PBE0-D3(BJ)//ωB97X-D3(BJ) run on the gas-phase abstraction NiCl2 + SiH3 → NiCl + SiH3Cl (remark: the same calculation in ωB97M-V missed its lab check on transition metals' reaction enthalpies) finished: reaction enthalpy at 298 K = -87.0 kJ/mol
PBEsol run on tetragonal (P42/nmc) HfO2 with Y on 12.5% of the cation sites, Ti on 6.25% of the cation sites and compensating vacancies on 3.12% of the O sites, stress-free, one quasi-random Hf26Y4Ti2O62 cell (remark: not checked against measurements; the tetragonal cell is distorted, and is tetragonal only on average) finished: computed band gap (counting any defect levels) = 3.23 eV
HSE06 run on zinc-blende ZnSe, Cu(i) center (remark: a lower state may be missing; this method missed its lab check) finished: highest stable charge = 1 e, lowest stable charge = 0.00 e
optB88-vdW//r2SCAN+rVV10 run on amorphous Ta2O5 with 4.7 OH per nm², carrying the product of O-H* + Ru(EtCp)2 → O-Ru(EtCp)* + EtCpH, reaction Ru(EtCp)* + H2 → RuH* + EtCpH, 1.27 nm² cell (remark: not checked against measurements; one patch of a glass that a learned potential made; the slab has a lower form) finished: reaction energy (from the separated reactants to the separated products, with the surface annealed) = 4.08 eV
r2SCAN-D4//ωB97X-D3(BJ) run on gas-phase reaction MoO2Br2 + HOSiH2OSiH2OH → MoO2(OSiH2OSiH2OH)Br + HBr, second reactant: a molecular model of a pair of neighbouring silanols; surface modeled: silica (remark: not checked against measurements; a proton relay through the neighboring OH wasn't searched, and can be far lower; another of the model's groups binds in the highest saddle, which may lie too low) finished: activation enthalpy at 298 K (from separated reactants, singlet path) = -3.8 kJ/mol
optB88-vdW//rev-vdW-DF2 run on Si-terminated PtSi(011) slab (axes b < a < c) carrying adsorbed SiI3CH3 (remark: the same calculation in rev-vdW-DF2 missed its lab check) finished: adsorption energy (negative if bound) = -0.83 eV, formation energy (against CH4(g), SiH4(g), HI(g) and H2(g)) = -2.84 eV
a collision-limit estimate on ωB97M-V//PBE0-D3(BJ) with Lindemann falloff run on gas-phase reaction SiI2(CH3)2 → SiI(CH3)2 + I (remark: not checked against measurements) finished: log10 of an upper bound on the rate constant in s⁻¹ (300 °C, in 100 Pa of N2) = -11.4
RPBE//r2SCAN+rVV10 run on amorphous SiO2 at a free-OH density of 1.4 nm⁻², ligand transfer O* + Hacac → O-H* + acac*, which hands acac to a top Si atom (originally bonded to 4 O), cell area 1.45 nm² (remark: not checked against measurements; a higher saddle may lie on the way; a lower path may exist; one patch of a glass that a learned potential made; the barrier may be largely the molecule's release from another site; the site is in a strained three-membered ring; the surface is metastable, as it has a lower form) finished: activation barrier (from the adsorbed state) = 1.56 eV, transition-state energy (relative to the separated reactants) = 1.18 eV, reverse barrier = 1.17 eV
r²SCAN run on HfSiO4 on (001)-oriented silicon, interface 2, the lower (001) face of Si against HfSiO4 (remark: one small model of the interface; the same calculation in HSE06 missed its lab check) finished: valence band offset (VBM of Si less that of amorphous HfSiO4) = 2.79 eV, conduction band offset (CBM of amorphous HfSiO4 less that of Si) = 1.20 eV
a collision-limit estimate on ωB97M-V//PBE0-D3(BJ) run on gas-phase reaction [MoI4]2 → 2 MoI4 (remark: not checked against measurements; a ground state's spin is unsure) finished: log10 of an upper bound on the high-pressure rate constant in s⁻¹ (200 °C) = 12.8
PBEsol run on Si vacancy on Si-terminated fluorite CoSi2(311), unreconstructed surface, lowest-energy termination (remark: the same calculation in r2SCAN missed its lab check on pure metals' adatoms; this ideal face wouldn't be stable in equilibrium) finished: migration barrier (along [0-11]) = 0.40 eV, activation energy of diffusion, formation plus migration (along [0-11], stoichiometric crystal at 300 °C) = 0.89 eV
harmonic transition-state theory on r2SCAN+rVV10//rev-vdW-DF2 run on the reaction Ti(NH2)I* → Ti(NH)I* + H* on N/Ti-terminated TiN(100) (remark: the same calculation in rev-vdW-DF2 missed its lab check on barriers; the barrier may be too low, as DFT didn't follow the whole path) finished: log10 of the forward rate constant in s⁻¹ (200 °C) = 5.3, log10 of the forward rate constant in s⁻¹ (300 °C) = 6.7, log10 of the forward rate constant in s⁻¹ (400 °C) = 7.6, log10 of the backward rate constant in s⁻¹ (300 °C, per site at unit coverages) = 9.2
ωB97M-V//ωB97X-D3(BJ) run on gas-phase dissociation FeCp(SiH3)(CO)⁺ (rearranged) → FeCp(SiH3) + CO⁺ (remark: not checked against measurements; a ground state's spin is unsure) finished: dissociation energy at 0 K = 8.21 eV
r2SCAN + Boltzmann transport run on D022 Ni3Ta (remark: this method missed its lab check) finished: phonon-limited resistivity at 373 K (along a) = 11.3 μΩ cm, phonon-limited resistivity at 373 K (along c) = 14.9 μΩ cm, phonon-limited resistivity at 373 K (averaged over directions) = 12.3 μΩ cm
r2SCAN+rVV10//rev-vdW-DF2 run on the reaction Ru(cyclo[C(CHCH3)CHCHCHCHCH])(CH2CHCHCH2)* → Ru(CH2CHCHCH2)* + cyclo[C(CHCH3)CHCHCHCHCH]* on Ru(0001) (remark: the same calculation in rev-vdW-DF2 missed its lab check; the saddle has no imaginary mode on a rigid slab; the barrier may be too low, as DFT didn't follow the whole path) finished: activation barrier from the adsorbed reactant = 0.44 eV
DD-r2SCAN + one-dimensional multiphonon theory with HSE06 coupling run on wurtzite GaN in P63mc, W(i) center, net magnetization 1 μB (q = +3), 2 μB (q = +2), metastable geometry for q = +3 (remark: the carrier changes its orbital on the way; other routes probably dominate; depends on where the coupling is taken; such values missed their lab check badly, and real capture can be far faster) finished: direct multiphonon capture cross-section at 300 K (electron capture at charge +3) = 1.2e-23 cm²